Calculated properties

With DFT (PBEsol), we obtain for rhombohedral Pb2CdSnTe4 (R3m) (+1% uniaxial strain along [0001]) (remark: without LO-TO splitting) a highest optical phonon frequency at Γ of 129 1/cm.

Calculations on rhombohedral Nb2Co3Cu (R-3m) with SevenNet-l3i5 (machine-learned potential) yield a V/N of 13 Å³ per atom.

With HISS, we obtain for Ge3Si2C (P3m1) a B0 of 107 GPa.

Calculations on tetragonal AgGa2PSe2 (I-4m2) with PET-MAD-S 1.6 (machine-learned potential) (remark: without LO-TO splitting) yield a highest optical phonon frequency at Γ of 357 1/cm.